compound, symmetry, case, theory, remark, result
bare W(110), -, "reaction Hf(NMe2)4 → C8H23HfN4* + H* (by C-H scission; Hf(NMe2)4 = tetrakis(dimethylamido)hafnium) at a full inhibitor layer of isopropanol (bound by iPrOH → C3H7O* + ½ H2; 4.0 per nm²), 1.48 nm² cell", r2SCAN+rVV10, -, atoms-in-molecules (AIM) charge of the reacting W atom at the transition state 0.29 e; atoms-in-molecules (AIM) charge of the reacting C atom at the transition state 0.19 e; atoms-in-molecules (AIM) charge of the reacting H atom at the transition state -0.21 e
H at an interstitial site in amorphous InGaZnO4 formed by cooling at 270 K/ps, -, "E_F at CBM, ½H2 as reference state, 168-atom structure no. 4", HISS, a learned potential made the glass; not checked against measurements; includes a lasting rearrangement of the glass, "E_form at the most stable site (OH beside 2 trapped e⁻, q = -1) -1.17 eV"
the gas-phase ligand exchange TaI5 + Al(C2H5)3 → Ta(C2H5)I4 + Al(C2H5)2I, -, -, ωB97X-D3(BJ), -, r(Ta–C) for the bond formed in the first product 2.14 angstrom; Mayer bond index for the Ta-C bond formed in the first product 1.07; charge on Ta in the first product from Hirshfeld population analysis 0.43 e; r_Al–I (new bond in product 2) 2.47 angstrom; MBO of the newly formed Al–I bond in product 2 1.15; Hirshfeld charge at the Al center of the second product 0.51 e
LaAl2, #227, Al–vacancy pair on the La sublattice, r²SCAN, this method missed its lab check on diffusion in compounds, effective defect formation energy in the stoichiometric compound at 300 °C 3.10 eV
"bare, unpassivated (0001) surface of the α polymorph of Al2O3", -, "surface O atom (bonded to 5 Al; 2.2 Å below the adsorbate-free surface's top heavy atom; one of 2 alike) beside reacted HCOOH (split into CHO2 (on Al) and H (on O)), θ = 0.73 nm⁻²", r2SCAN ΔSCF on r2SCAN+rVV10 geometries, other products may be lower, "O 1s core-level binding energy (CLBE, from the surface's pre-adsorption vacuum level, aligned to one measured peak) 535.68 eV; XPS chemical shift of O 1s from the substrate component 0.35 eV; initial-state component of the O 1s binding energy shift with respect to the substrate line 0.37 eV; ΔBE_final(O 1s) vs. substrate peak -0.02 eV"
Bi2Ir, #14, "relaxed using the r2SCAN functional, b the shortest axis and c the longest", LAK + Boltzmann transport with a constant mean free path, "the same calculation in r2SCAN missed its lab check; without dispersion, so weakly bound layers or chains may lie too far apart; its Fermi surface is small, so slight doping could change this greatly; so anisotropic that a polycrystal's value can lie far from the mean", single-band carrier concentration at 295 K from the absolute value of the mean R_H 0.140 ×10²² cm⁻³; ratio of Hall mobility to mean free path (in nm) at 295 K 1.99 cm2/V·s
amorphous In-Ga-Zn oxide (In:Ga:Zn = 1:4:1), -, "Ga atom (neighbours O at 1.81, 1.81 and 1.90 Å; H at 1.59 Å; nearest metal Zn at 3.11 Å; 1.59 Å from the defect) at an O vacancy holding one H (charge +1; as H on metal; the missing O was bonded to 3 Ga; nearest metals Ga at 1.8 Å, Ga at 2.0 Å, Ga at 2.1 Å, Ga at 2.8 Å and Ga at 3.4 Å)", r2SCAN ΔSCF, "not checked against measurements; a learned potential made the glass; without the cell's charged background, about 0.2 eV higher per unit of positive charge", core-electron binding energy shift ΔCEBE of Ga 2p from the Ga mean in the defect-free film -0.32 eV
non-crystalline In–Ga–Zn oxide with [In]:[Ga]:[Zn] = 1:3:2, -, "O atom (neighbours Ga at 1.86 Å (which has 5 O), Ga at 1.89 Å (4 O), Zn at 2.02 Å (4 O); 2.46 Å from the defect) at interstitial H (charge 0; as H on metal; nearest metals Zn at 1.8 Å, Ga at 2.4 Å, Ga at 2.6 Å, Ga at 3.1 Å and Ga at 3.3 Å)", LAK on r2SCAN geometries, a learned potential made the glass; this form is never the stable one in HSE06, s-channel spin population in the atom's projector augmented-wave sphere 0.004 electrons; p-projected spin density integrated over the atomic PAW sphere 0.048 electrons
amorphous Ga2O3, -, "Ga atom (bonded to 5 O; 3.75 Å from the defect) at interstitial H (charge -1; as H on metal; nearest metals Ga at 1.6 Å, Ga at 2.1 Å, Ga at 2.8 Å, Ga at 2.8 Å and Ga at 3.5 Å)", HSE06 on r2SCAN geometries, such values missed their lab check; a learned potential made the glass; usually not the lowest form at this charge, gallium-71 quadrupolar coupling C_Q 13.6 MHz
CH3CH2CH2CH2 on Al/Sc-terminated Al3Sc(111), -, -, rev-vdW-DF2, this method missed its lab check, ΔE_form (ref. CH4(g) and H2(g)) 2.02 eV
(0001)-oriented β-Si3N4 with 6.0 NH2 and 6.0 NH surface species per nm², -, "band of the bend of NH bonded to two Si (mixed with the Si-N stretch of NH2 bonded to Si; the 3rd highest in wavenumber of 3 such; one mode per cell) at the reacting site after the step N-H* + SiMe2(NMe2)2 → N-SiMe2(NMe2)* + HNMe2, simulation cell of 1.5 nm²", r2SCAN+rVV10, the product may have lower forms, contribution of the assigned motion to the band 58 %
NiSi2, Fm-3m, interstitial C, LAK + defect scattering theory, not checked against measurements; the real crystal may never be dilute in its defects, dρ_0/dc (c → 0) 24.5 μΩ cm per at.%